Computed values

MACE-MPA-0 (machine-learned potential) predicts that Pt$_{5}$InGe (space group P4/mmm, No. 123) has a lowest optical phonon at the zone centre (negative if imaginary) of 61.53 cm⁻¹. OFR2 gives Ga2Al3N5 (space group I4/mmm) a volume of 8.8 Å³/atom. r2SCAN predicts that MoO$_{3}$ (space group P6/mmm, No. 191) has a reflectance at 589 nm of 37.05 %, a refractive index at 589 nm of 3.900, an extinction coefficient at 589 nm of 0.878, a refractive index at 193 nm of 2.549 and an extinction coefficient at 193 nm of 1.862. Experiment gives MoO3 (Pnma) a refractive index of 2.3. SevenNet-l3i5 (machine-learned potential) predicts that Hf2ZrGeS8 (space group Cmmm) has a formation energy of -1.08 eV/atom. r2SCAN predicts that Pb$_{2}$HgSnTeSe$_{3}$ (space group Pm, No. 6) (at 1.5 GPa) has a lattice constant a of 7.577 Å, a lattice constant b of 4.249 Å, a lattice constant c of 7.547 Å, a density of 8.081 g/cm³, a mean distance to the nearest neighbour of 2.903 Å and a shortest distance from Te to its first shell of neighbours of 2.959 Å. PBEsol predicts that Zr$_{3}$Ta$_{5}$N$_{6}$ (space group C2/m, No. 12) (on the lattice of Ta5Nb3N6) has a density of states within about 0.4 eV of the Fermi level of 0.412 states/eV per atom, a shear modulus (Hill average) of 154.9 GPa, a Young's modulus (Hill average) of 405.4 GPa, a Poisson's ratio (Hill average) of 0.308, a longitudinal speed of sound in a polycrystal of 6.588 km/s and a transverse speed of sound in a polycrystal of 3.467 km/s. r2SCAN gives Sc$_{2}$PSe (space group Pmmn, No. 59) (on the lattice of Sc2AsSe) an elastic Debye temperature of 450.4 K. SevenNet-0 (machine-learned potential) gives Mg2ZrVN4 (space group P2/m) a lowest optical phonon at the zone centre (negative if imaginary) of -158.2 cm⁻¹.